DFT results

Dilute O_C in C₂GaZr₃ (No. 194) was studied in r²SCAN, where its solution energy E_sol at solute saturation equals 0.59 eV and its volume change equals -3.8 Å³ per solute atom.
Within HSE, the (001) double perovskite IrNaNd₂O₆ surface (terminated by 1.5 O (out of 2 O), with NaIr beneath, from the bulk band edges) (remark: 4f levels left out) is found to have a VBM depth below vacuum of 6.11 eV.
A (101̄) slab of CaCO₃ (calcium carbonate) (No. 2) (terminated by 2 O, with C beneath, from the bulk band edges) was studied in HSE, where its VBM depth below vacuum equals 7.61 eV.
Within r²SCAN, the (101̄0) NiAs-type nickel(II) telluride surface (Te-terminated, with 2 Ni beneath) is found to have a scalar surface stress ½ Tr f (positive if tensile) of 2.6 N/m.
Within HSE, W_As in Ba₃(AsO₄)₂ (barium arsenate) (No. 166) is found to have a charge-state transition level (1+/0) referenced to the VBM of 4.83 eV, a charge-state transition level (1+/0) under the CBM of 1.46 eV, a charge-state transition level (0/1−) referenced to the VBM of 5.19 eV and a charge-state transition level (0/1−) under the CBM of 1.09 eV.
the (111) BiCa₂O₄ surface (No. 227) (terminated by 2.5 O (out of 4 O), with 3 Ca beneath, from the bulk band edges) was studied in HSE, where its VBM depth below vacuum equals 6.52 eV.
Within r²SCAN, the (110) surface of MgZn2F6 (P42/mnm) (ending in 3 F over Mg2Zn4F6) is found to have a γ_surf of 0.65 J/m².
Within r2SCAN+rVV10, the (021) AlPSSe₃ surface (No. 1) (SeS-terminated, with AlP beneath, from the bulk band edges) is found to have an electron affinity of 5.10 eV.